DFT results

[HSE] cubic diamond (C), substitutional F (F_C), charge +2, spin 1/2, about C3v symmetry, nucleus: C with 4 C at 1.53 to 1.57 Å, 2.31 Å from the atom with the most spin, mean of 3 alike: isotropic ¹³C hyperfine coupling a = 13.2 MHz, axial ¹³C hyperfine coupling b (A∥ = a + 2b) = 1.56 MHz, net spin on the atom (in its Voronoi cell) = 0.012 electrons, net s spin on the atom (in its PAW sphere) = 0.002 electrons, net p spin on the atom (in its PAW sphere) = 0.006 electrons
[r²SCAN] Ta (Im-3m), Nb on Ta's site at the coherent twin boundary on (112), after sliding sideways from the ideal structure (remark: not checked against measurements): segregation energy (on the site nearest the fault plane, negative if bound) = 0.050 eV, segregation energy (on the lowest site near the fault, negative if bound) = -0.042 eV
[r²SCAN] amorphous multicomponent oxide with In, Ga and Zn cations in a mole ratio of 2:1:3, O atom (bonded to 1 In, 1 Ga and 2 Zn; 2.79 Å from the defect) at an O vacancy holding two H (charge 0; as two H on metals; the missing O was bonded to 1 In, 1 Ga and 2 Zn; nearest metals Ga at 1.9 Å, Zn at 2.1 Å, Zn at 2.1 Å, In at 2.4 Å and Zn at 3.3 Å) (remark: such values missed their lab check; a learned potential made the glass): quadrupole coupling C_Q of ¹⁷O = -4.20 MHz, field-gradient asymmetry η = 0.76
[B2GP-PLYP-D3(BJ)//ωB97X-D3(BJ)] gas-phase dissociative electron attachment e⁻ + ZnEt2(NMe3) → ZnEt(NMe3)⁻ (as loosely held pieces) + C2H5 (remark: not checked against measurements): thermochemical threshold energy at 0 K = 2.33 eV
[DFT-LDA] zb-Ga₀.₇₅Sc₀.₂₅N:Al with Al on 50% of cation sites, zero stress, one Al₂₄Sc₁₂Ga₁₂N₄₈ special quasirandom structure (SQS): lattice constant a = 4.486 Å
[harmonic transition-state theory on r²SCAN+rVV10//rev-vdW-DF2] the reaction cyclo[C(C)CCHC(CC)CHCH]* → CCHC(CC)CHCHCC* on Ru(0001) precovered with 9.8 O per nm², 1.02 nm² cell (remark: the same calculation in rev-vdW-DF2 missed its lab check on clean surfaces' barriers; the layer rearranges into a higher form than its reference, and a lower one may exist; an adsorbed state may be short-lived): log10 of the backward rate constant in s⁻¹ (300 °C) = 5.6
[r²SCAN] Ir (Fm3̄m), bound vacancy–oxygen pair, O at a site neighboring 3 Ir: Bader charge of O = -0.79 e, Bader volume of O = 8.7 Å³
[r²SCAN+rVV10] bare Cu(111), tetrakis(dimethylamido)hafnium adsorbed on a full inhibitor layer of trichloro(propyl)silane (bound by Si(nPr)Cl3 → SiC3H7Cl2* + Cl*; 2.0 per nm²), 1.48 nm² cell: shortest distance from the molecule's N to an inhibitor's H = 2.61 Å, height of the precursor's Hf above the undisturbed layer's top heavy atom = 2.7 Å, net Bader charge of the adsorbed molecule = 0.04 e
[r²SCAN+rVV10] polar orthorhombic (Pca2_1) Hf₀.₅Zr₀.₅O₂, Y on 12.5% of cation sites, Ge on 6.25% of cation sites, compensating O vacancies on 3.12% of O sites, zero stress, one Hf₁₃Zr₁₃Y₄Ge₂O₆₂ special quasirandom structure (SQS): effective coordination number of Ge = 4.4, mean bond length of Ge = 1.825 Å, effective coordination number of O = 3.1, mean bond length of O = 2.104 Å
[PBEsol + a Boltzmann-Landauer line model] a polycrystalline C11b MoSi2 interconnect line with a 0.5 nm nonconducting liner, trench twice as deep as wide, 295 K, diffuse walls, grains as long as the conductor is wide (remark: not checked against measurements; some of the line model's inputs missed their lab checks; the grain boundaries' resistance may depend on the cell; the grain boundaries' resistance may not be converged): resistance per length (8 nm wide trench) = 39100 Ω/μm, resistance per length (10 nm wide trench) = 19000 Ω/μm, resistance per length (15 nm wide trench) = 5340 Ω/μm, resistance per length (20 nm wide trench) = 2220 Ω/μm, resistance per length (50 nm wide trench) = 151 Ω/μm
[ωB97M-V/SMD//B3LYP-D4] first intermediate in the aqueous cleavage of the Si-Si bond of SiF3-SiH3 (a cluster model of silicon) by F⁻, 3 further explicit waters, etchant at 1 mol/L, associative path; at this point: adduct: Si-Si Wiberg bond order (bond to the leaving group) = 0.89, intrinsic atomic orbital charge on the central Si = 1.69 e, intrinsic atomic orbital charge on the leaving Si = 0.27 e
[r²SCAN+rVV10] a free-standing (-201) film of 6 cation layers cut from β (C2/m) Ga2O3, indexed on a 12.2 × 3.0 × 5.8 Å cell, 2×1 cell, with 2 HF taken up on each face per 45 Å² cell (remark: not checked against measurements): spacing between cation layers 1 and 2 (counted from the surface, mean of both faces) = 1.929 Å, spacing between cation layers 2 and 3 (counted from the surface, mean of both faces) = 2.833 Å, spacing between cation layers 3 and 4 (counted from the surface, mean of both faces) = 1.846 Å
[CCSD(T)//PBE0-D3(BJ)] gas-phase reaction ZrCp2Cl2 + H2O → ZrCp2Cl(OH) + HCl (remark: not checked against measurements): reaction enthalpy at 298 K = 51.0 kJ/mol
[scalar-relativistic MP2] isolated B⁰–Sc⁰ atom pair, lowest-energy electronic solution found, head-on encounter, energy as E_CM (remark: not checked against measurements): distance of closest approach (at 1000 eV) = 0.3044 Å, distance of closest approach (at 3000 eV) = 0.1793 Å
[transition-state theory on optB88-vdW//r²SCAN+rVV10 (no better than guessing on published processes)] clean Mo(110) vs. amorphous SiO₂ with 4.1 OH/nm², initial uptake of Mo(CO)6 after the inhibitor hexafluoroacetylacetone (enol) (100 Pa; a full layer wherever it stays), precursor pressure at the surface 10 Pa (remark: r2SCAN+rVV10 missed its lab check on sticking probabilities; first steps on ideal surfaces, not a film's selectivity; one patch of a glass that a learned potential made; the slab has a lower form; this approach missed its lab check on selectivity; uptake on Mo(110) is rough): log10 of the uptake rate on Mo(110) over that on SiO2 (150 °C) = -32.6, log10 of the uptake rate on Mo(110) over that on SiO2 (250 °C) = -26.7, log10 of the uptake rate on Mo(110) over that on SiO2 (350 °C) = -22.7
[ωB97M-V//r²SCAN+rVV10] β-Si₃N₄(0001) (surface groups per nm²: 6.0 Si-H, 6.0 NH), reaction Si-H* + HfCl4 → Si-HfCl3* + HCl, 1.50 nm² supercell (remark: not checked against measurements): reaction energy (from the separated reactants to the adsorbed products) = 1.34 eV, reaction energy (from the separated reactants to the separated products) = 1.57 eV, desorption energy of the gaseous product = 0.23 eV
[(RPA+rSE)@PBEsol//r²SCAN+rVV10] initially bare amorphous Al2O3, after adsorbing 0.9 HCl per nm², reaction HCl(g) → HCl(surface, split or whole), 1.11 nm² cell (remark: not checked against measurements; a rebuilt layer, which a real surface needn't reach; one patch of a glass that a learned potential made): mean reaction energy (from zero up to this coverage) = -2.42 eV
[HSE06 ΔSCF on r²SCAN geometries] 4H-SiC, Ti incorporated on the Si sublattice (Ti_Si), 4H polytype, charge 0, on the Si site with 4 C at 1.88 to 1.89 Å, atom: C with 3 Si at 1.86 to 1.87 Å and 1 Ti at 2.00 Å, 2.0 Å from the defect (remark: such values missed their lab check): core-level C 1s binding-energy shift (relative to the same site in the perfect crystal) = -0.47 eV, core-level C 1s binding-energy shift (relative to the mean over C's sites in the perfect crystal) = -0.50 eV
[LAK on r²SCAN geometries] amorphous In-Ga-Zn oxide (In:Ga:Zn = 1:1:4), Ga atom (neighbours O at 1.81, 1.82 and 1.93 Å; nearest metal Zn at 2.96 Å; 1.62 Å from the defect) with the most spin in its sphere at an O vacancy (charge +1; the missing O was bonded to 2 Ga and 1 Zn; nearest metals Ga at 1.6 Å, Zn at 1.8 Å, Ga at 2.0 Å, Ga at 3.3 Å and Ga at 3.4 Å) (remark: not checked against measurements; a learned potential made the glass; it may ionize in a larger cell; the isotropic part lacks core polarization; this form is never the stable one in HSE06): isotropic ⁶⁹Ga hyperfine coupling = 1452 MHz, principal ⁶⁹Ga hyperfine value (smallest in size) = 1389 MHz, principal ⁶⁹Ga hyperfine value (middle in size) = 1393 MHz, principal ⁶⁹Ga hyperfine value (largest in size) = 1573 MHz
[PBE0-D3(BJ)//ωB97X-D3(BJ)] gas-phase reaction Si(CH3)2(N(CH3)2)2 + Si(OCH3)(OSiH3)3 → Si(CH3)2(OCH3)(N(CH3)2) + Si(OSiH3)3(N(CH3)2), second reactant: a molecular model of a methoxy group; surface modeled: silica (remark: not checked against measurements; part of the path wasn't followed, so the barrier may be higher): activation enthalpy at 298 K (from separated reactants, singlet path) = 70.3 kJ/mol
[r²SCAN] non-crystalline In-Zn oxide of metal composition In:Zn = 1:3, Zn atom (bonded to 4 O at 1.92 to 2.05 Å) (the higher in coupling of 2 such), pristine structure from quench run 2 (remark: such values missed their lab check; a learned potential made the glass): quadrupole coupling C_Q of ⁶⁷Zn = 20.7 MHz, field-gradient asymmetry η = 0.74
[r²SCAN + transition-state theory with r²SCAN vibrations] the Si adatom on Si-terminated C49 TiSi2(010), ideal cut, lowest-energy termination (remark: this method missed its lab check on pure metals' adatoms; this ideal face wouldn't be stable in equilibrium): log10 of the defect's own diffusion coefficient in cm²/s at 300 °C (along [100]) = -9.5
[r²SCAN+rVV10] polar orthorhombic (Pca21) HfO₂ with Sc on 3.12% of the cation sites and F on 1.56% of the anion sites, cell and ions relaxed to zero stress, single Hf₃₁ScO₆₃F SQS cell, single-domain state, 1 along the long axis, 3 along P measured from the fluorite phase: clamped-ion piezoelectric constant e33 = 0.61 C/m², internal-strain part of the piezoelectric constant e33 = -1.95 C/m², clamped-ion elastic constant C33 = 451 GPa
[r²SCAN] amorphous InGaZnO4 (cooled at 270 K/ps), Ga atom (bonded to 5 O; to 4 O without the defect; 3.52 Å from the defect) at an O vacancy holding two H (charge 0; as two H on metals; the missing O was bonded to 2 In and 2 Zn; nearest metals Zn at 1.8 Å, Zn at 2.0 Å, In at 2.2 Å, Ga at 3.4 Å and Ga at 3.5 Å) (remark: not checked against measurements; a learned potential made the glass; includes a lasting rearrangement of the glass; with the core hole its sign may differ): initial-state Ga 1s binding-energy shift (relative to its element's mean in the defect-free film) = -0.52 eV, initial-state Ga 1s binding-energy shift (relative to the same atom without the defect) = -0.38 eV
[r²SCAN+rVV10] a parallel bilayer of BN midway between Ab Bc and Ab Ca stacking, under a vertical pressure of 0.5 GPa, sites lettered from the bottom, anions in capitals (remark: not checked against measurements): energy (enthalpy) relative to Ab Bc stacking = 5.17 meV per unit cell, interlayer spacing between the facing atomic planes = 3.285 Å
[scalar-relativistic r²SCAN] isolated neutral Li–Li diatomic system, putative electronic ground state: energy of the next electron configuration found above the lowest (1.5 Å apart) = 0.21 eV, energy of the next electron configuration found above the lowest (1.6 Å apart) = 0.34 eV, energy of the next electron configuration found above the lowest (1.8 Å apart) = 0.59 eV, energy of the next electron configuration found above the lowest (2 Å apart) = 0.78 eV, energy of the next electron configuration found above the lowest (2.2 Å apart) = 0.91 eV
[r²SCAN] TiN (Fm-3m), free-standing 1.06 nm thick (100) film, 5 atomic layers, 300 K, current along [011], by projection on atomic spheres: share of the ballistic conductance (layer 1 from the top, Ti/N) = 18.7 %, share of the ballistic conductance (layer 2 from the top, Ti/N) = 21.7 %, share of the ballistic conductance (layer 3 from the top, Ti/N) = 19.2 %
[HSE] monoclinic ZrO₂ (P2₁/c), H-Cl pair (Hᵢ–Cl_O), lowest formation energy configuration for each q (remark: not checked against measurements): change in formation energy at a hydrostatic volume change of -1.5% (charge 0) = 104 meV, change in formation energy at a hydrostatic volume change of +1.5% (charge 0) = -106 meV, change in formation energy at -2% biaxial strain in the (001) plane (charge 0) = 473 meV, change in formation energy at +2% biaxial strain in the (001) plane (charge 0) = -417 meV, change in formation energy at -1% strain under uniaxial stress along [100] (charge 0) = 24 meV, change in formation energy at +1% strain under uniaxial stress along [100] (charge 0) = -32 meV
[DFT-LDA] tetragonal (P42/nmc) HfO2 with Sn on 25% of the cation sites, stress-free, one quasi-random Hf24Sn8O64 cell (remark: the same calculation in r2SCAN+rVV10 missed its lab check): mean static permittivity (at fixed strain) = 53.7, lowest principal static permittivity (at fixed strain) = 17.1, middle principal static permittivity (at fixed strain) = 62.4, highest principal static permittivity (at fixed strain) = 81.7
[LAK + Boltzmann transport with a constant mean free path] PbTa₃S₆ (P6₃/mcm), relaxed using the r2SCAN functional (remark: the same calculation in r2SCAN missed its lab check; so anisotropic that a polycrystal's value can lie far from the mean): apparent carrier density from the size of the mean Hall coefficient at 295 K = 0.548 ×10²² cm⁻³, Hall mobility at 295 K per nm of mean free path = 2.93 cm²/(V s)
[ωB97M-V//ωB97X-D3(BJ)] gaseous Ta(NEtMe), name: (ethylmethylamido)tantalum: Ta 5d share of the extra electron's orbital in the relaxed anion = 98 %, root-mean-square radius of the extra electron's orbital in the relaxed anion = 1.5 Å
[ωB97M-V/SMD//B3LYP-D4] Si nitride Si-N scission by HCl (Si(NH₂)₃-NH₂ cluster, aqueous phase), 3 extra explicit H2O, [preassociated etchant] = 1 M, direct route, no adduct (remark: this method missed its lab check; a lower path may exist; ωB97M-V's Si-N barriers are far below those from measured etch rates): gas-phase electronic part of the Gibbs energy barrier at 25 °C = 42.5 kJ/mol, continuum solvation part of the Gibbs energy barrier at 25 °C = 12.8 kJ/mol, zero-point part of the Gibbs energy barrier at 25 °C = -5.1 kJ/mol, thermal enthalpy part of the Gibbs energy barrier at 25 °C = 0.7 kJ/mol, entropic (-TΔS) part of the Gibbs energy barrier at 25 °C = -1.4 kJ/mol